Q: What does vdW-DF3-opt2 give for the (010) surface plane of orthorhombic Pd₂Ni₃GeSi₃ (Amm2) (16.1 Å film)?
A: The work function φ is 4.99 eV.

Q: What does PBEsol give for the (100) surface of Ni4GeSi3 (Pmn21) (8.3 Å film)?
A: The work function φ is 4.86 eV.

Task: estimate the r²SCAN result for a thin film exposing the (112̄0) face of LaY₄Al₂ (about 8 Å thick (on the ordered crystal's own axes), with In for the outermost Al).
Answer: work function φ 3.38 eV

Q: What does v2-sregTM give for a thin film exposing the (100) face of SrLa₄Pt₄ (about 10 Å thick (on the ordered crystal's own axes), with Y for the outermost La)?
A: The work function φ is 3.23 eV.